Simulation summary

Within PET-OMat-S+D3(BJ) (machine-learned potential), Mo<sub>4</sub>Se<sub>7</sub>Te (Cm) (under uniaxial strain of -1% in the [001] direction) is found to have a strain energy E<sub>s</sub> of 0.897 meV/atom and an applied uniaxial stress (σ > 0 for tension) of -1.475 GPa.